DFT results

* YMnPdSi$_{2}$(100) surface (space group I-4m2), 6.0 Å thick film: r2SCAN avg. NN distance r$_{NN}$ 2.495 Å, film thickness measured between the outermost atomic centers 4.392 Å, shortest interatomic distance 2.322 Å
* SiC2N4 (space group Pn-3m), Mo substituting for Si, 1 in 8: r2SCAN substitution energy E$_{sub}$ 3.31 eV
* Sn$_{4}$TeS$_{7}$, neutral S monovacancy (V$_{\mathrm{S}}$) (site 3 of 3) in a sheet, supercell of 36 atoms: AM05 (remark: doubtful) work function 5.00 eV
* Sr2CaAu2 (space group P4/mbm), Sc substituting for Ca, 1 in 6: PBEsol substitution energy E$_{sub}$ 0.59 eV
* YInSn(11-20) surface (space group P3m1), 6.9 Å thick film: r2SCAN avg. NN distance r$_{NN}$ 3.009 Å, film thickness measured between the outermost atomic centers 5.546 Å, shortest interatomic distance 2.801 Å
* CaSc$_{4}$NiO$_{8}$ (space group R3m), neutral Ni monovacancy (V$_{\mathrm{Ni}}$), supercell of 56 atoms: EV93 M$_{tot}$ per cell 3.998 μB, highest spin moment of any atom 1.577 μB
* Hf$_{2}$NbC$_{3}$(10-10) surface (space group P-3m1), 11.1 Å thick film: r2SCAN avg. NN distance r$_{NN}$ 2.176 Å, film thickness measured between the outermost atomic centers 9.914 Å, shortest interatomic distance 2.038 Å
* Sn$_{3}$Si$_{5}$ (space group Pm), neutral Si monovacancy (V$_{\mathrm{Si}}$) (site 2 of 5), supercell of 32 atoms: HSE06 calculated energy gap between occupied and unoccupied states 0.000 eV
* MgNi2Sb (space group Fm-3m), (110) surface, 10.8 Å film: HSE06 density of states within about 0.2 eV of the Fermi energy 0.373 states/eV per atom
* YZrP$_{2}$ (space group R-3m): PBEsol bulk modulus 118 GPa
* ScHfP2 (space group I41/amd), (110) surface, 3.7 Å film: r2SCAN γ$_{surf}$ 1.51 J/m²
* ScCoSn$_{4}$ (space group Fmmm), neutral Sc-on-Sn antisite defect (Sc$_{\mathrm{Sn}}$) (site 2 of 2), supercell of 24 atoms: r2SCAN average displacement of first-nearest-neighbor atoms away from the defect site 0.116 Å, max. displacement of host atoms 0.400 Å